Calculated properties

harmonic transition-state theory on r²SCAN+rVV10//rev-vdW-DF2 gives cyclo[CH(O)CHCHCHCHCH]* → C6H6* + O* on Rh(111) (remark: the same calculation in rev-vdW-DF2 missed its lab check on barriers; the slab's lower magnetic state isn't used) a log10 of the forward rate constant in s⁻¹ at 200 °C of 5.7, a log10 of the forward rate constant in s⁻¹ at 300 °C of 7.0, a log10 of the forward rate constant in s⁻¹ at 400 °C of 7.9 and a log10 of the reverse rate constant in s⁻¹ at 300 °C, per site at unit coverages of -2.8.
optB88-vdW//rev-vdW-DF2 predicts that the reaction H2O* + I* → HI* + OH* on Al/Ir-terminated IrAl(110) (remark: the same calculation in rev-vdW-DF2 missed its lab check; the saddle is mainly another motion than the bond's breaking) has an activation energy relative to the separately adsorbed reactants of 1.25 eV.